When triclinic PbBiO2F [P-1] (temperature: 300) is calculated with PET-MAD, anharmonic (SCPH), static frequency at 300 K, on a structure that the potential relaxed and DFT didn't, the static SCPH frequency of the lowest zone-center optical mode at 300 K using an MLIP is 52 1/cm.